- low-density amorphous structure of InGaZnO4 at 5.24 grams per cubic centimetre, O atom (bonded to 1 In and 3 Zn; 3.61 Å from the defect) at interstitial H (charge -1; as a hydroxyl; nearest metals Ga at 2.4 Å, Zn at 2.5 Å, Ga at 3.1 Å, Ga at 3.6 Å and Zn at 3.6 Å): HSE06 on r²SCAN geometries (remark: such values missed their lab check; a learned potential made the glass; it may ionize in a larger cell; metals trap two of the electrons, and in HSE06 such forms are almost never as stable as charge +1; includes a lasting rearrangement of the glass) ¹⁷O C_Q -3.45 MHz